First-principles data

SnLi2F6 (space group P-31m, No. 162) by r2SCAN -> avg. Bader vol. (Li) 2.9 Å3, avg. Bader vol. (Sn) 9.2 Å3, avg. Bader vol. (F) 13.5 Å3
Cs4Ag2SbP (space group Amm2) by r2SCAN+rVV10 -> avg. Bader vol. (Cs) 38.8 Å3, avg. Bader vol. (Ag) 30.5 Å3, avg. Bader vol. (Sb) 47.0 Å3, avg. Bader vol. (P) 36.4 Å3
ZnRu2Ti3 (space group P4/mmm, No. 123) by r2SCAN -> avg. Bader vol. (Ti) 9.9 Å3, avg. Bader vol. (Ru) 20.4 Å3, avg. Bader vol. (Zn) 17.6 Å3
Sc7Cs2CCl18 (space group R-3, No. 148) by r2SCAN+rVV10 -> avg. Bader vol. (Cs) 35.3 Å3, avg. Bader vol. (Sc) 9.8 Å3, avg. Bader vol. (C) 19.3 Å3, avg. Bader vol. (Cl) 28.8 Å3
NO2RuF6 (space group Cmmm, No. 65) by r2SCAN+rVV10 -> avg. Bader vol. (Ru) 9.2 Å3, avg. Bader vol. (N) 6.2 Å3, avg. Bader vol. (O) 12.4 Å3, avg. Bader vol. (F) 14.0 Å3
C15H7NO3S (space group P-1, No. 2) by r2SCAN+rVV10 -> avg. Bader vol. (C) 10.7 Å3, avg. Bader vol. (H) 5.9 Å3, avg. Bader vol. (O) 17.2 Å3, avg. Bader vol. (N) 7.5 Å3, avg. Bader vol. (S) 22.0 Å3
Al4PbBaO8 (space group Imm2, No. 44) by r2SCAN -> avg. Bader vol. (Ba) 25.7 Å3, avg. Bader vol. (Pb) 20.7 Å3, avg. Bader vol. (Al) 3.5 Å3, avg. Bader vol. (O) 17.0 Å3
Ni3Co5 (space group Cmmm, No. 65) by r2SCAN -> avg. Bader vol. (Co) 10.5 Å3, avg. Bader vol. (Ni) 10.8 Å3
Fe3ZnSb12 (space group R-3) by r2SCAN -> avg. Bader vol. (Fe) 13.7 Å3, avg. Bader vol. (Zn) 15.7 Å3, avg. Bader vol. (Sb) 28.5 Å3
PtCaSi2 (space group Cmcm, No. 63) by r2SCAN -> avg. Bader vol. (Ca) 13.3 Å3, avg. Bader vol. (Pt) 26.4 Å3, avg. Bader vol. (Si) 17.4 Å3
Ir4RhTi (space group Cmmm, No. 65) by r2SCAN -> avg. Bader vol. (Ti) 8.4 Å3, avg. Bader vol. (Rh) 14.5 Å3, avg. Bader vol. (Ir) 15.6 Å3
CaRhN (space group P4/mmm) by r2SCAN -> avg. Bader vol. (Ca) 12.5 Å3, avg. Bader vol. (Rh) 23.2 Å3, avg. Bader vol. (N) 12.6 Å3
InLa3Tl4S8 (space group R-3m, No. 166) by r2SCAN+rVV10 -> avg. Bader vol. (Tl) 30.8 Å3, avg. Bader vol. (La) 21.1 Å3, avg. Bader vol. (In) 16.5 Å3, avg. Bader vol. (S) 30.0 Å3
AlTiRu2 (space group P4/mmm, No. 123) by r2SCAN -> avg. Bader vol. (Ru) 20.5 Å3, avg. Bader vol. (Ti) 8.8 Å3, avg. Bader vol. (Al) 5.6 Å3
Fe3Cs5O6 (space group P2_12_12_1, No. 19) by r2SCAN+U -> avg. Bader vol. (Cs) 34.8 Å3, avg. Bader vol. (Fe) 14.0 Å3, avg. Bader vol. (O) 17.9 Å3
CuYPO (space group P4/nmm, No. 129) by r2SCAN -> avg. Bader vol. (Y) 13.3 Å3, avg. Bader vol. (Cu) 12.4 Å3, avg. Bader vol. (P) 22.7 Å3, avg. Bader vol. (O) 12.6 Å3
AgCs2Cl5 (space group I4mm, No. 107) by r2SCAN+rVV10 -> avg. Bader vol. (Cs) 36.4 Å3, avg. Bader vol. (Ag) 17.4 Å3, avg. Bader vol. (Cl) 30.5 Å3
Ni17Co12 (space group I-43m, No. 217) by r2SCAN -> avg. Bader vol. (Co) 10.4 Å3, avg. Bader vol. (Ni) 11.1 Å3
Zn5Ni6Y3 (space group Immm, No. 71) by r2SCAN -> avg. Bader vol. (Y) 15.1 Å3, avg. Bader vol. (Ni) 15.0 Å3, avg. Bader vol. (Zn) 16.4 Å3
Pt9Mn2Sb (space group P4/mmm, No. 123) by r2SCAN -> avg. Bader vol. (Mn) 9.6 Å3, avg. Bader vol. (Pt) 16.9 Å3, avg. Bader vol. (Sb) 15.0 Å3
β-quartz GeO2 by r2SCAN -> avg. Bader vol. (Ge) 7.9 Å3, avg. Bader vol. (O) 20.0 Å3
Ti2Ho2O7 pyrochlore by r2SCAN -> avg. Bader vol. (Ho) 12.7 Å3, avg. Bader vol. (Ti) 6.8 Å3, avg. Bader vol. (O) 12.6 Å3
EuBaLiO3 (space group Cmcm, No. 63) by r2SCAN -> avg. Bader vol. (Li) 2.8 Å3, avg. Bader vol. (Ba) 24.2 Å3, avg. Bader vol. (Eu) 15.3 Å3, avg. Bader vol. (O) 16.3 Å3
Cu4PtSc5 (space group P4/mmm, No. 123) by r2SCAN -> avg. Bader vol. (Sc) 11.3 Å3, avg. Bader vol. (Pt) 26.0 Å3, avg. Bader vol. (Cu) 22.2 Å3